{"formula": "AlClS", "sg": "P3m1", "case": "2D sheet, 3L", "xc": "r2SCAN+D3(BJ)", "remark": "doubtful", "EA [eV]": 7.12}
{"formula": "MgPbSe3Sn", "sg": "P3m1", "case": "(11-20) face, t_film = 8.3 Å", "xc": "r2SCAN", "EA [eV]": 3.34}